Computed values

We ran PBEsol on HSE06 geometries on Mn on Ga's site next to Zn on Ga's site in wurtzite GaN (space group P63mc) (charge 0, spin 3/2, about Cs symmetry, nucleus: Ga with 4 N at 1.94 to 1.95 Å, 3.22 Å from the atom with the most spin, mean of 2 alike) (remark: the isotropic part lacks core polarization) and found that its gallium-69 contact hyperfine constant is 25.5 MHz and its ⁶⁹Ga anisotropic hyperfine parameter b (A∥ = a + 2b) is 1.89 MHz.